First-principles data

According to RPBE, Si diffusion along the Σ17 (530)[001] symmetric tilt grain boundary in bcc W (remark: the same calculation in r2SCAN missed its lab check) has a segregation energy from its most stable site in bulk W (negative if bound) of -1.17 eV.